1. CoPSe in Pmn21: DFT-PBEsol lowest zone-centre optic mode frequency (negative when imaginary) 155.6 cm^-1
2. β-selenium dioxide in Pmc21: HSE06+D3(BJ) lowest zone-centre optic mode frequency (negative when imaginary) 42.95 cm^-1
3. LaYAg2 intermetallic in P4/mmm: PET-OMat-S (machine-learned potential) lowest zone-centre optic mode frequency (negative when imaginary) 63.33 cm^-1
4. ZnMgTi2Lu4N2 in I4/mmm, lattice fixed to that of Sc4Ti2MgZnN2: DFT (r2SCAN) lowest zone-centre optic mode frequency (negative when imaginary) -36.69 cm^-1